When a surface Zr atom (bonded to 6 O; 1.9 Å below the adsorbate-free surface's top heavy atom) beside reacted Ta(NMe2)5 (turned into C10H31N5Ta (with H from the slab, on O)) on monoclinic ZrO2(-111) hydroxylated to 4.5 bridged OH groups/nm² (adsorbed at an areal density of 0.75/nm²) is calculated with HSE06 ΔSCF on r2SCAN+rVV10 geometries (remark: its lab check passed, but had no case like this; its calibration, in a metal, may not carry over; other products may be lower; less sure for a transition metal in a compound), the core-level Zr 3d5/2 binding energy (from the vacuum level of the adsorbate-free surface, calibrated to one measured line) is 186.16 eV.
We ran PBEsol ΔSCF on r2SCAN+rVV10 geometries on a Zr atom (bonded to 4 N, and to Cu of the surface) of intact adsorbed Zr(NMe2)4 on clean (111) surface of copper (adsorbed at an areal density of 0.67/nm²) (remark: its lab check passed, but had no case like this; its calibration, in a metal, may not carry over; less sure for a transition metal in a compound) and found that its core-level Zr 3d5/2 binding energy (from the Fermi level, calibrated to one measured line) is 180.10 eV.
When a Zr atom (bonded to H, 3 N and C, and to 2 Ru of the surface) of intact adsorbed ZrCp(NMe2)3 on clean (0001) surface of ruthenium (adsorbed at an areal density of 0.99/nm²) is calculated with RPBE ΔSCF on r2SCAN+rVV10 geometries (remark: its lab check passed, but had no case like this; partly dissociated, with a bond stretched by over 18%; its calibration, in a metal, may not carry over; less sure for a transition metal in a compound), the core-level Zr 3d5/2 binding energy (from the Fermi level, calibrated to one measured line) is 179.83 eV.
When a Zr atom (in Cl3Zr; bonded to 3 Cl, and to 2 F and O of the surface) of reacted ZrCl4 (split into Cl3F2Zr (with F2 from the slab, on O and Zn) and Cl (on Zn)) on fluorinated ZnO(10-10) surface of wurtzite, 11.9 F per nm² (adsorbed at an areal density of 0.75/nm²) is calculated with PBEsol ΔSCF on r2SCAN+rVV10 geometries (remark: its lab check passed, but had no case like this; the surface is metastable, as it has a lower form; its calibration, in a metal, may not carry over; other products may be lower; less sure, as electrons probably drifted into a level that the hole pulls down; less sure for a transition metal in a compound), the core-level Zr 3d5/2 binding energy (from the vacuum level of the adsorbate-free surface, calibrated to one measured line) is 188.91 eV.